Calculated properties

Task: estimate the RPBE result for a single germanium atom on the (100) face of copper (remark: the same calculation in r2SCAN+rVV10 missed its lab check on barriers).
Answer: hopping diffusion barrier in the easiest direction 0.635 eV and barrier for exchange with a surface atom 0.641 eV